At the HSE06 on r2SCAN+rVV10 geometries level, Ba-substituted Pbca ZrO2 (antipolar orthorhombic), Ba/(all cations) = 3.12%, compensating O vacancy site fraction = 1.56% (stress-free, one quasi-random Zr31BaO63 cell) (remark: not checked against measurements) shows a calculated band gap (counting any defect levels) of 5.35 eV.
According to HSE06 on r2SCAN+rVV10 geometries, polar orthorhombic (Pca21) HfO2 with Sc on 12.5% of the cation sites and F on 6.25% of the anion sites (stress-free, one quasi-random Hf28Sc4O60F4 cell) (remark: not checked against measurements) has a calculated band gap (counting any defect levels) of 6.11 eV.